Calculated properties

- RuSb2 (110) grown on TeO2 (101): r2SCAN+rVV10 with HSE06 band edges valence offset (film less substrate) 2.05 eV, conduction offset (film less substrate) -1.55 eV
- TlBiS2 (10-14) grown on TiPtGe (110): r2SCAN+rVV10 with HSE06 band edges valence offset (film less substrate) 0.28 eV